First-principles data

SCAN+rVV10 predicts that MoGeO<sub>4</sub> [I4<sub>1</sub>md] has a net moment of 0.33 μB per atom.